DFT results

According to r2SCAN meta-GGA, W2ReRh3 (P2/c) has a bulk modulus of 326 GPa.
At the r2SCAN meta-GGA level, Be6PbGe5P12 (P1) shows a bulk modulus of 87 GPa.
According to r2SCAN+rVV10, rhombohedral AcWN3 (R3c) has a bulk modulus of 178 GPa.
At the r2SCAN+rVV10 level, orthorhombic Sr2Si5N8 (Pmn2_1) shows a bulk modulus of 171 GPa.
At the r2SCAN+rVV10 level, Sr2Ca2Be3(SO4)F12 (P1) shows a bulk modulus of 76 GPa.
According to r2SCAN meta-GGA, Mg2RuCl6 (C2/m) has a bulk modulus of 17 GPa.
According to DFT (PBEsol), orthorhombic Sc2BeAs (Pmmn) has a bulk modulus of 79 GPa.
At the r2SCAN meta-GGA level, β-Mg3As2 (P-3m1) shows a bulk modulus of 58 GPa.
At the r2SCAN+rVV10 level, monoclinic KGe30MoTe8Se24 (Cm) shows a bulk modulus of 36 GPa.
At the r2SCAN meta-GGA level, rhombohedral Rb3SrIO6 (R-3c) shows a bulk modulus of 40 GPa.
At the r2SCAN+rVV10 level, tetragonal KLaAuAs (P4/mmm) shows a bulk modulus of 43 GPa.
At the r2SCAN+rVV10 level, monoclinic gallium(III) arsenate (P2/c) shows a bulk modulus of 35 GPa.
At the r2SCAN meta-GGA level, HfMn2 (P63/mmc) shows a bulk modulus of 93 GPa.
According to r2SCAN+rVV10, hexagonal K3O (P6_3/mcm) has a bulk modulus of 4 GPa.
At the r2SCAN+rVV10 level, orthorhombic CsThCuPo3 (Pnma) shows a bulk modulus of 20 GPa.
According to r2SCAN meta-GGA, triclinic HfTa9O25 (P-1) has a bulk modulus of 130 GPa.
At the DFT (PBEsol) level, cubic LiCaCuAl (F-43m) shows a bulk modulus of 53 GPa.
At the r2SCAN meta-GGA level, triclinic Al2O2(TeO3) (P-1) shows a bulk modulus of 81 GPa.
At the r2SCAN meta-GGA level, Sr5Mg21Ge15 (P4/m) shows a bulk modulus of 50 GPa.
According to r2SCAN+rVV10, tetragonal Sc5BiSb4 (I4/m) has a bulk modulus of 71 GPa.
According to DFT (PBEsol), triclinic NaNi17CuIn36Sn5 (P1) has a bulk modulus of 88 GPa.
According to r2SCAN meta-GGA, KPbBiTeO6 (P2) has a bulk modulus of 102 GPa.
At the r2SCAN+rVV10 level, tetragonal KIr2B2 (I4/mmm) shows a bulk modulus of 76 GPa.
At the r2SCAN meta-GGA level, Ga2Al7 (Immm) shows a bulk modulus of 85 GPa.